{"compound": "ZrCu2Na2S4 (001)", "space_group": "C2/m", "system": "6.5 Å thick layer", "method": "DFT-PBEsol", "surface energy [J/m2]": 0.3}
{"compound": "Pt3V2S3Se7", "system": "neutral Pt-site vacancy (v_Pt) (site 2 of 3) in a sheet, 30-site supercell", "method": "DFT-r2SCAN", "net spin moment of the cell [μB]": 4, "largest spin moment on one atom [μB]": 1.191}
{"compound": "VZr2CN2", "space_group": "P3m1", "system": "neutral C-site vacancy (v_C), 24-site supercell", "method": "DFT-r2SCAN", "remark": "doubtful: the cells may be in different spin or electronic states, so their differences needn't come from the stated change", "density of states within about 0.4 eV of the Fermi level [states/eV per atom]": 0.315}
{"compound": "InAu5Mn", "space_group": "P4/mmm", "method": "DFT-PBEsol", "density of states within about 0.4 eV of the Fermi level [states/eV per atom]": 0.445, "spin polarisation near the Fermi level [%]": -24.42, "largest spin moment on one atom [μB]": 4.119}
{"compound": "ZnTe", "space_group": "F-43m", "system": "(110) surface, 8.6 Å film", "method": "LAK", "electron affinity [eV]": 3.0, "expt.": "ZnTe (zincblende, F-43m): electron affinity = 3.53 eV (300 K)"}
{"compound": "AlB2-type HfB2", "space_group": "P6/mmm", "system": "(11-20) surface, 7.8 Å film", "method": "DFT-PBEsol", "density of states within about 0.2 eV of the Fermi level [states/eV per atom]": 0.450}
{"compound": "TaScLa2O7", "space_group": "Imma", "system": "Cd substituting for Sc (CdSc), substituted fraction x = 1/4", "method": "r²SCAN+rVV10", "net spin moment of the cell [μB]": 1, "largest spin moment on one atom [μB]": 0.275}
{"compound": "PdV4 (100)", "space_group": "Fmmm", "system": "10.7 Å thick layer", "method": "DFT-PBEsol", "work function [eV]": 4.1}